DFT results

- CaZn4Se5 [I-4m2]: PBEsol+D3(BJ)+U directionally averaged hole effective mass (harmonic mean) 0.797 m_0
- PdTeBr2 [P2_1/m]: GAM directionally averaged hole effective mass (harmonic mean) 0.621 m_0
- Fr2AsOClF4 [I4mm]: PBEsol (remark: doubtful) directionally averaged hole effective mass (harmonic mean) 4.336 m_0
- Mg2PtO4 [Pbam]: r²SCAN+rVV10 (remark: doubtful) directionally averaged hole effective mass (harmonic mean) 2.796 m_0
- Rb2Li2ZrTe4 [C222]: PBEsol directionally averaged hole effective mass (harmonic mean) 0.619 m_0, VRH shear modulus G 8.16 GPa, Hill Young's modulus EH 20.58 GPa, Poisson's ratio (Hill) 0.260, longitudinal wave velocity of the polycrystalline aggregate 2.448 km/s, polycrystalline transverse sound velocity 1.394 km/s
- Ba2Sr2P2O [I4/mmm]: PBEsol directionally averaged hole effective mass (harmonic mean) 0.260 m_0, VRH shear modulus G 30.64 GPa, Hill Young's modulus EH 76.62 GPa, stiffness matrix element C11 110.0 GPa, stiffness matrix element C12 24.04 GPa
- ZnAlBO4 [I-4]: r2SCAN (remark: doubtful) directionally averaged hole effective mass (harmonic mean) 7.701 m_0
- CdZn2Te3 [P31m]: OFR2 directionally averaged hole effective mass (harmonic mean) 0.238 m_0